We ran r2SCAN on Hf3B (Cmcm, #63) and found that its calculated VBM–CBM gap is 0.00 eV.
When LaRuF7 (P-1, #2) is calculated with r2SCAN+rVV10, the calculated minimum direct energy gap is 0.76 eV.